First-principles data

K2Cr2GeSe6 (C2/m)
functional: r2SCAN+rVV10
me* along a: 0.90 m_e
me* along b: 1.3 m_e
effective electron mass along c*: 13 m_e

Ba8AgAs5 (I-4)
functional: r2SCAN+rVV10
electron eff. mass (ab plane): 9.7 m_e
electron mass parallel to the c-axis: 0.51 m_e

ScPSe2S2 (P-1)
functional: r2SCAN+rVV10
electron m* at 22° relative to the a axis: 0.73 m_e
electron effective mass m* along a direction tilted 21° from the reciprocal axis b*: 0.99 m_e
conduction-band effective mass at 18° from the normal to the (001) plane: 2.9 m_e

BaBi15Ti12O48 (P1)
functional: r2SCAN
me* along a: 8.3 m_e

CeCd3As3 (Cmcm)
functional: r2SCAN+rVV10
me* along a: 3.7 m_e
me* along b: 6.8 m_e
electron mass parallel to the c-axis: 21 m_e

Cs3Tb2YTe6 (C2/m)
functional: r2SCAN+rVV10
me* along b: 0.41 m_e
me* along a: 0.41 m_e
effective electron mass along c*: 0.60 m_e

Th(SeO3)(SeO4) (P2_1/c)
functional: r2SCAN
conduction-band effective mass at 5° from the normal to the (001) plane: 3.0 m_e
me* along b: 4.9 m_e
electron m* at 5° relative to the a axis: 8.9 m_e

Na3VSiO4(BO3) (P2_1/m)
functional: r2SCAN+U
me* along b: 4.2 m_e

PtP2O7 (P-1)
functional: r2SCAN
effective mass of electrons in the [1−1−1] direction: 0.46 m_e
effective electron mass at 12° to the [01−1] direction: 1.2 m_e
me* at 25° from the (100) plane normal: 5.6 m_e

Cs2OsCl4F2 (I4/mmm)
functional: r2SCAN+rVV10
electron eff. mass (ab plane): 28 m_e

C3HO6Tb (Pnma)
functional: r2SCAN+rVV10
me* along b: 3.2 m_e
electron mass parallel to the c-axis: 19 m_e
me* along a: 19 m_e

CuZnMo2O8 (P1)
functional: r2SCAN
electron m* at 4° relative to the a axis: 17 m_e
effective electron mass at 17° to the [111] direction: 28 m_e